First-principles data

Sn₂ZrBa₃O₉ (P4/mmm), -1.2% biaxial strain in the (001) plane by DFT-PBE => mean electron mass 0.25 m_e
In4AlP3As2 (R3m) by DFT-PBE (remark: doubtful: the gap is so narrow that the bands may be inverted) => mean electron mass 0.03 m_e
B₃BiAsSb (P3m1) by GLLB-SC => mean electron mass 0.17 m_e
AlBNAs (P3m1) by LAK => mean electron mass 0.26 m_e